Simulation summary

amorphous HfO$_{2}$ with 6.7 OH/nm², reaction O-[C3H9Si]* + InCp → O-In* + [C3H9Si]C5H5 (InCp = (cyclopentadienyl)indium) at a full inhibitor layer of (dimethylamino)trimethylsilane (bound by SiMe3(NMe2) + H* → SiC3H9* + C2H7N; 2.5 per nm²), 1.19 nm² surface unit cell
functional: ωB97M-V//r²SCAN+rVV10
remark: not checked against measurements; one patch of a glass that a learned potential made
reaction energy to the adsorbed products, relative to the separated reactants: 0.39 eV
ΔE$_{r}$ for non-interacting reactants going to non-interacting products: 0.77 eV

TiN(111) with a full layer of O in the places of the next N, and H on one O in three, carrying the product of O-H* + MoF$_{6}$ → O-MoF$_{5}$* + HF, reaction MoF5* + H2 → MoHF4* + HF, 0.93 nm² surface unit cell
functional: RPBE//r²SCAN+rVV10
remark: not checked against measurements
ΔE‡ (from the adsorbed state): 1.61 eV
E$_{TS}$ relative to the separated reactants: 1.60 eV
reaction energy to the adsorbed products, relative to the separated reactants: 0.86 eV
ΔE$_{r}$ for non-interacting reactants going to non-interacting products: 0.85 eV
energy of desorption of the volatile product: -0.01 eV